Computed values

| crystal | case | functional | remark | result |
|---|---|---|---|---|
| rhombohedral InGaZnO4 (R3m) with As substituting for 11.1% of the Ga (1.4×10²¹ dopants per cm³) | host crystal with unmixed Ga and Zn layers at its undoped r2SCAN lattice constants, regularly spaced neutral dopants on sites with mirror symmetry only, without spin-orbit effects | TASK on r2SCAN geometries | not checked against measurements; another form is close in energy, and other methods may prefer it; one dopant per cell can't show mixed charge states | free carriers per dopant in the host bands 0.00 |
| clean rutile SnO2(110) | ordered monolayer of the amine C18H39N (R-NH2 → RNH2*, R = octadecyl) | BEEF-vdW on rev-vdW-DF2 geometries | not checked against measurements; sensitive to the slab's thickness; a small difference, which magnifies errors; at one density or more, not every molecule is bonded to the surface | energy change per molecule added on taking the packing density from 3.11 to 4.66 per nm² (negative if energy is released) -1.0 eV |